Simulation summary

With r2SCAN+rVV10, we obtain for Cd7 Te10 Tl2 (C2) a formation energy of -0.4 eV atom⁻¹. Calculations on Al2 Sb6 Sr5 (Pbam) with r2SCAN+rVV10 yield a Wulff-averaged surface energy of 0.74 J m⁻², a fraction of the Wulff shape covered by the predominant {hkl} family of 35 %, a flatness of the equilibrium crystal shape of 1.17, an elongation of the Wulff shape of 1.02, a sphericity (Wulff construction) of 0.93 and an energy of formation of a 5 nm nanocrystal of -0.799 eV atom⁻¹.